Calculated properties

Cu3Au-type Ir3Ta, at the r2SCAN equilibrium geometry / LAK / ρ₀ × λ, isotropic constant electron mean free path 14.6 ×10⁻¹⁶ Ω m²
SrRu4Sb12 (Im-3), r2SCAN structure / r2SCAN + spin-orbit coupling / ρ₀ × λ, isotropic constant electron mean free path 59.0 ×10⁻¹⁶ Ω m²
triclinic Ta6S (P-1, No. 2), r2SCAN-relaxed structure, a < c < b / LAK / ρλ product (constant mean free path, from the direction-averaged conductivity) 34.3 ×10⁻¹⁶ Ω m²
AuBe5 (F-43m), r2SCAN structure / DFT (PBEsol) / ρ₀ × λ, isotropic constant electron mean free path 13.3 ×10⁻¹⁶ Ω m²
orthorhombic GaPd2Y (Pnma, No. 62), structure relaxed with r2SCAN, axes chosen so that a > b > c / DFT (PBEsol) / product of bulk resistivity and electron mean free path for current along a, with constant mean free path 21.1 ×10⁻¹⁶ Ω m² / b-axis ρ₀λ figure of merit in the constant-mean-free-path approximation 11.5 ×10⁻¹⁶ Ω m² / (ρ₀λ)_c, constant mean free path 22.3 ×10⁻¹⁶ Ω m² / ρλ product (constant mean free path, from the direction-averaged conductivity) 16.7 ×10⁻¹⁶ Ω m²
Ni2CuSn (Fm-3m), r2SCAN structure / r2SCAN meta-GGA (remark: the lattice has imaginary phonons at 295 K in one or more functionals) / ρ₀ × λ, isotropic constant electron mean free path 7.10 ×10⁻¹⁶ Ω m²
orthorhombic In2PtCa (Cmcm, No. 63), r2SCAN-relaxed structure, a < c < b / DFT (PBEsol) / product of bulk resistivity and electron mean free path for current along a, with constant mean free path 15.1 ×10⁻¹⁶ Ω m² / b-axis ρ₀λ figure of merit in the constant-mean-free-path approximation 21.0 ×10⁻¹⁶ Ω m² / (ρ₀λ)_c, constant mean free path 12.3 ×10⁻¹⁶ Ω m² / ρλ product (constant mean free path, from the direction-averaged conductivity) 15.4 ×10⁻¹⁶ Ω m²
RhSi (Pnma) / RPBE (remark: not checked against measurements) / product of bulk resistivity and electron mean free path for current along a, with constant mean free path 108 ×10⁻¹⁶ Ω m² / b-axis ρ₀λ figure of merit in the constant-mean-free-path approximation 16.5 ×10⁻¹⁶ Ω m² / (ρ₀λ)_c, constant mean free path 32.0 ×10⁻¹⁶ Ω m² / direction-averaged ρ₀λ product (constant mean free path approximation) 29.7 ×10⁻¹⁶ Ω m²
hexagonal SnAgLu (P-62m, No. 189), at the r2SCAN equilibrium geometry / LAK / product of bulk resistivity and electron mean free path for current along a, with constant mean free path 97.6 ×10⁻¹⁶ Ω m² / (ρ₀λ)_c, constant mean free path 45.4 ×10⁻¹⁶ Ω m² / ρλ product (constant mean free path, from the direction-averaged conductivity) 70.6 ×10⁻¹⁶ Ω m²
hexagonal vanadium diboride, at the r2SCAN equilibrium geometry / LAK / product of bulk resistivity and electron mean free path for current along a, with constant mean free path 7.87 ×10⁻¹⁶ Ω m² / (ρ₀λ)_c, constant mean free path 6.11 ×10⁻¹⁶ Ω m² / ρλ product (constant mean free path, from the direction-averaged conductivity) 7.18 ×10⁻¹⁶ Ω m²
cubic Bi3Ba4 (I-43d, No. 220), at the r2SCAN equilibrium geometry / HSE06 hybrid DFT (remark: without dispersion, so weakly bound layers or chains may lie too far apart) / ρ₀ × λ, isotropic constant electron mean free path 44.3 ×10⁻¹⁶ Ω m²
NbNiSi (Pnma), r2SCAN structure, axes b < a < c / LAK / product of bulk resistivity and electron mean free path for current along a, with constant mean free path 13.8 ×10⁻¹⁶ Ω m² / b-axis ρ₀λ figure of merit in the constant-mean-free-path approximation 25.5 ×10⁻¹⁶ Ω m² / (ρ₀λ)_c, constant mean free path 18.6 ×10⁻¹⁶ Ω m² / ρλ product (constant mean free path, from the direction-averaged conductivity) 18.1 ×10⁻¹⁶ Ω m²
tetragonal Cu2MgLa2 (P4/mbm, No. 127), at the r2SCAN equilibrium geometry / r2SCAN + spin-orbit coupling / product of bulk resistivity and electron mean free path for current along a, with constant mean free path 17.5 ×10⁻¹⁶ Ω m² / (ρ₀λ)_c, constant mean free path 15.2 ×10⁻¹⁶ Ω m² / ρλ product (constant mean free path, from the direction-averaged conductivity) 16.7 ×10⁻¹⁶ Ω m²
hexagonal CuBa (P6_3/mmc, No. 194), at the r2SCAN equilibrium geometry / LAK (remark: without dispersion, so weakly bound layers or chains may lie too far apart) / product of bulk resistivity and electron mean free path for current along a, with constant mean free path 31.2 ×10⁻¹⁶ Ω m² / (ρ₀λ)_c, constant mean free path 34.1 ×10⁻¹⁶ Ω m² / ρλ product (constant mean free path, from the direction-averaged conductivity) 32.1 ×10⁻¹⁶ Ω m²
orthorhombic TiP2 (titanium diphosphide) (Pnma, No. 62), r2SCAN cell and atomic positions, with c > a > b / DFT (PBEsol) / product of bulk resistivity and electron mean free path for current along a, with constant mean free path 29.2 ×10⁻¹⁶ Ω m² / b-axis ρ₀λ figure of merit in the constant-mean-free-path approximation 30.6 ×10⁻¹⁶ Ω m² / (ρ₀λ)_c, constant mean free path 60.9 ×10⁻¹⁶ Ω m² / ρλ product (constant mean free path, from the direction-averaged conductivity) 36.0 ×10⁻¹⁶ Ω m²
HfCoP (Pnma), r2SCAN structure, axes b < a < c / LAK (remark: its Fermi surface is small, so slight doping could change this greatly) / product of bulk resistivity and electron mean free path for current along a, with constant mean free path 217 ×10⁻¹⁶ Ω m² / b-axis ρ₀λ figure of merit in the constant-mean-free-path approximation 108 ×10⁻¹⁶ Ω m² / (ρ₀λ)_c, constant mean free path 172 ×10⁻¹⁶ Ω m² / ρλ product (constant mean free path, from the direction-averaged conductivity) 153 ×10⁻¹⁶ Ω m²
CrB-type CaSi (Cmcm) / LAK (remark: not checked against measurements) / product of bulk resistivity and electron mean free path for current along a, with constant mean free path 34.5 ×10⁻¹⁶ Ω m² / b-axis ρ₀λ figure of merit in the constant-mean-free-path approximation 62.0 ×10⁻¹⁶ Ω m² / (ρ₀λ)_c, constant mean free path 25.4 ×10⁻¹⁶ Ω m² / direction-averaged ρ₀λ product (constant mean free path approximation) 35.5 ×10⁻¹⁶ Ω m²
Ba2Cd3Bi4 (Cmce), r2SCAN structure, axes a < c < b / r2SCAN meta-GGA (remark: without dispersion, so weakly bound layers or chains may lie too far apart) / product of bulk resistivity and electron mean free path for current along a, with constant mean free path 19.6 ×10⁻¹⁶ Ω m² / b-axis ρ₀λ figure of merit in the constant-mean-free-path approximation 129 ×10⁻¹⁶ Ω m² / (ρ₀λ)_c, constant mean free path 61.4 ×10⁻¹⁶ Ω m² / ρλ product (constant mean free path, from the direction-averaged conductivity) 39.9 ×10⁻¹⁶ Ω m²
tetragonal Ni2LuGe2 (I4/mmm, No. 139), at the r2SCAN equilibrium geometry / DFT (PBEsol) / product of bulk resistivity and electron mean free path for current along a, with constant mean free path 12.2 ×10⁻¹⁶ Ω m² / (ρ₀λ)_c, constant mean free path 8.39 ×10⁻¹⁶ Ω m² / ρλ product (constant mean free path, from the direction-averaged conductivity) 10.6 ×10⁻¹⁶ Ω m²
bismuth iridate pyrochlore, at the r2SCAN equilibrium geometry / r2SCAN meta-GGA / ρ₀ × λ, isotropic constant electron mean free path 22.6 ×10⁻¹⁶ Ω m²
Y5Ir2 (C2/c), r2SCAN structure, axes b < c < a / HSE06 hybrid DFT / ρλ product (constant mean free path, from the direction-averaged conductivity) 37.9 ×10⁻¹⁶ Ω m²
trigonal Ti3O (P312, No. 149), at the r2SCAN equilibrium geometry / LAK / product of bulk resistivity and electron mean free path for current along a, with constant mean free path 42.7 ×10⁻¹⁶ Ω m² / (ρ₀λ)_c, constant mean free path 25.6 ×10⁻¹⁶ Ω m² / ρλ product (constant mean free path, from the direction-averaged conductivity) 35.0 ×10⁻¹⁶ Ω m²
hexagonal GaSrGe (P6_3/mmc, No. 194), at the r2SCAN equilibrium geometry / LAK / product of bulk resistivity and electron mean free path for current along a, with constant mean free path 38.0 ×10⁻¹⁶ Ω m² / (ρ₀λ)_c, constant mean free path 21.0 ×10⁻¹⁶ Ω m² / ρλ product (constant mean free path, from the direction-averaged conductivity) 30.0 ×10⁻¹⁶ Ω m²
BaCuP (P63/mmc), r2SCAN structure / DFT (PBEsol) / product of bulk resistivity and electron mean free path for current along a, with constant mean free path 56.9 ×10⁻¹⁶ Ω m² / (ρ₀λ)_c, constant mean free path 119 ×10⁻¹⁶ Ω m² / ρλ product (constant mean free path, from the direction-averaged conductivity) 69.0 ×10⁻¹⁶ Ω m²